Calculations on Co3Ag2Cu (space group P3m1) (-0.8% biaxial strain in the (0001) plane) with GGA-PBE yield a lattice parameter a of 2.651 Å, a c lattice constant of 26.38 Å, a mass density of 9.435 g/cm3, a mean nearest-neighbour distance of 2.547 Å, a minimum first-shell distance around Ag of 2.651 Å and a longest Ag–neighbour distance in the first coordination sphere of 2.804 Å.
Calculations on Sn6PAs3 (space group R-3m) (at 2 GPa) with GGA-PBEsol yield a lattice parameter a of 9.196 Å, a c lattice constant of 11.56 Å, a mass density of 5.693 g/cm3, a mean nearest-neighbour distance of 2.792 Å, a minimum first-shell distance around P of 2.765 Å and a longest P–neighbour distance in the first coordination sphere of 2.765 Å.
With GGA-PBE, we obtain for orthorhombic RuNbO4 (space group Cmmm, No. 65) ((100) in-plane biaxial strain of +2.4%) a lattice parameter a of 6.572 Å, a lattice parameter b of 6.893 Å, a c lattice constant of 3.119 Å, a mass density of 6.063 g/cm3, a mean nearest-neighbour distance of 2.021 Å and a minimum first-shell distance around O of 2.004 Å.
With GGA-PBE, we obtain for monoclinic YGaSc2In2N6 (space group C2, No. 5) (external pressure of 2 GPa) a lattice parameter a of 5.592 Å, a lattice parameter b of 9.913 Å, a c lattice constant of 5.579 Å, a mass density of 6.338 g/cm3 and a mean nearest-neighbour distance of 2.194 Å.
With GGA-PBE, we obtain for PtPdSi2 (space group Pmc21) a lattice parameter a of 3.557 Å, a lattice parameter b of 6.085 Å, a c lattice constant of 5.624 Å, a mass density of 9.757 g/cm3, a mean nearest-neighbour distance of 2.447 Å and a minimum first-shell distance around Pd of 2.465 Å.
With PBE+U, we obtain for hexagonal EuIr2In9 (space group P6/mmm, No. 191) a lattice parameter a of 9.023 Å and a c lattice constant of 4.273 Å.
With GGA-PBEsol, we obtain for SiGe (space group Cm) a lattice parameter a of 13.03 Å, a lattice parameter b of 3.932 Å, a c lattice constant of 6.803 Å, a mass density of 3.899 g/cm3, a mean nearest-neighbour distance of 2.388 Å and a cell angle beta (conventional cell) of 100.0 °.
With PBE+U, we obtain for Ca4NiFe8O17 (space group P1) a lattice parameter a of 6.038 Å, a lattice parameter b of 6.050 Å and a c lattice constant of 11.49 Å.
With GGA-PBE, we obtain for rhombohedral InGa5N6 (space group R3, No. 146) ((11-20) in-plane biaxial strain of -0.8%) a lattice parameter a of 5.655 Å, a c lattice constant of 15.87 Å, a mass density of 6.166 g/cm3, a mean nearest-neighbour distance of 1.976 Å, a minimum first-shell distance around In of 2.138 Å and a longest In–neighbour distance in the first coordination sphere of 2.139 Å.
With GGA-PBE, we obtain for orthorhombic La3TaO7 (space group Cmmm, No. 65) ((001) in-plane biaxial strain of -0.5%) a lattice parameter a of 7.699 Å, a lattice parameter b of 11.11 Å, a c lattice constant of 3.980 Å, a mass density of 6.924 g/cm3, a mean nearest-neighbour distance of 2.170 Å and a minimum first-shell distance around Ta of 1.990 Å.
Calculations on tetragonal Al6P5As (space group P-4m2, No. 115) (external pressure of 4 GPa) with GGA-PBEsol yield a lattice parameter a of 3.838 Å, a c lattice constant of 16.27 Å, a mass density of 2.714 g/cm3, a mean nearest-neighbour distance of 2.345 Å, a minimum first-shell distance around P of 2.340 Å and a longest P–neighbour distance in the first coordination sphere of 2.341 Å.
With GGA-PBEsol, we obtain for tetragonal ZrSiS (space group P4/nmm, No. 129) a lattice parameter a of 3.523 Å, a c lattice constant of 7.999 Å, a mass density of 5.064 g/cm3, a mean nearest-neighbour distance of 2.588 Å, a minimum first-shell distance around Si of 2.491 Å and a longest Si–neighbour distance in the first coordination sphere of 2.796 Å. Experiment gives it a = 3.55, c = 8.07 Å (PbFCl type, X-ray diffraction) and a density of 4.96 g/cm³ (tetragonal, calculated from X-ray cell).
With GGA-PBEsol, we obtain for a two-dimensional crystal of FeCrO4 (uniaxial ΔL/L0 = -1.5% along the in-plane direction orthogonal to a shortest lattice vector) a lattice parameter a of 2.842 Å, a lattice parameter b of 4.852 Å, a mean nearest-neighbour distance of 1.881 Å, a separation of the outermost nuclei along the surface normal of 1.911 Å, a minimum first-shell distance around Fe of 1.877 Å and a longest Fe–neighbour distance in the first coordination sphere of 1.881 Å.
With GGA-PBEsol, we obtain for orthorhombic Cu6AlGa (space group Pmm2, No. 25) (external pressure of 15 GPa) a lattice parameter a of 4.076 Å, a lattice parameter b of 5.012 Å, a c lattice constant of 4.335 Å, a mass density of 8.962 g/cm3, a mean nearest-neighbour distance of 2.493 Å and a minimum first-shell distance around Cu of 2.491 Å.
Calculations on monoclinic Nb3AsP2 (space group C2, No. 5) ((001) in-plane biaxial strain of -1.6%) with r²SCAN yield a lattice parameter a of 4.702 Å, a lattice parameter b of 11.36 Å, a c lattice constant of 7.568 Å, a mass density of 7.166 g/cm3, a mean nearest-neighbour distance of 2.514 Å and a minimum first-shell distance around P of 2.494 Å.
With PBE+D3(BJ), we obtain for hexagonal ZrVS4 (space group P-6m2, No. 187) ((0001) in-plane biaxial strain of +1%) a lattice parameter a of 3.390 Å, a c lattice constant of 11.64 Å, a mass density of 3.874 g/cm3, a mean nearest-neighbour distance of 2.476 Å, a minimum first-shell distance around Zr of 2.535 Å and a longest Zr–neighbour distance in the first coordination sphere of 2.535 Å.